{"compound": "Mo(110)/a-SiO2/Mo(110) (+1.8 O/nm²)", "system": "C on O's site (1.4 Å outside the electrode's outer plane; nearest its centre are C at 0.0 Å, Si at 1.8 Å and Mo at 2.1 Å) in a stack", "method": "PBEsol on r2SCAN geometries", "remark": "atoms' shifts narrowly missed their lab check; one small model of the interface; the stack has a lower, rebuilt form", "defect-induced initial-state Mo 3d core-level shift for one atom 3.7 Å from the defect center [eV]": -0.02, "defect-induced initial-state Mo 3d core-level shift for one atom 3.8 Å from the defect center [eV]": 0.04, "defect-induced initial-state O 1s core-level shift for one atom 4.0 Å from the defect center [eV]": -0.07, "defect-induced initial-state Mo 3d core-level shift for one atom 4.2 Å from the defect center [eV]": 0.00}